{"formula": "Rh Σ27(115) GB with P segregated to both interstitial positions 1 and 2", "xc": "r2SCAN (on a learned potential's structure)", "RA [fΩ m²]": 0.8559}